r²SCAN predicts that AgCdInSiP2S2 (space group P-421m) has an E_f of -0.44 eV/atom.

r2SCAN+rVV10 predicts that CuAsSe₂ (space group Pnma, No. 62) has an E_f of -0.14 eV/atom. Experimentally, CuAsSe2 (phase not stated) has a formation enthalpy of -73.8 kJ/mol (298 K, EMF).

HSE06 gives beryllium silicon nitride (BeSiN₂) (space group P4̄m2, No. 115) an E_f of -1.30 eV/atom.

r²SCAN gives NbSiB (space group Pmmm, No. 47) an E_f of -0.62 eV/atom.

PBEsol predicts that praseodymium magnesium nickel oxide (Pr₂MgNiO₆) (space group P2₁/c, No. 14) has an E_f of -2.54 eV/atom.

r²SCAN predicts that GaRuO4 (space group Cmmm) has an E_f of -1.45 eV/atom.

HSE06 predicts that HfO2 (space group Pbcn) has an E_f of -3.62 eV/atom. Experiment gives HfO2 (phase not stated) a formation enthalpy of -266 kcal/mol (298 K).

r2SCAN+rVV10 predicts that Hg₃In₆P₅S₄ (space group I4̄m2, No. 119) has an E_f of -0.30 eV/atom.

r2SCAN+rVV10 predicts that In₄AsSe (space group P3̄m1, No. 164) has an E_f of -0.29 eV/atom.

PBEsol gives intermetallic Li₂HfPt₃Be₁₂ (space group Imm2, No. 44) an E_f of -0.52 eV/atom.

r2SCAN+rVV10 predicts that tetragonal Na3PS4 (space group P-421c) has an E_f of -1.06 eV/atom.

r2SCAN+rVV10 gives Ge₃Se₂S (space group Pnma, No. 62) an E_f of -0.23 eV/atom.